First-principles data

monoclinic LiMgSc8Ag2Zn4 (P2/m) by DFT-r2SCAN → density of states within about 0.4 eV of the Fermi energy 0.817 states/eV per atom
orthorhombic ScFeAl2 (Cmcm), FM ordering by DFT-r2SCAN → density of states within about 0.4 eV of the Fermi energy 0.571 states/eV per atom, near-E_F spin polarization -14.85 %, maximum site-projected spin moment 1.716 μ_B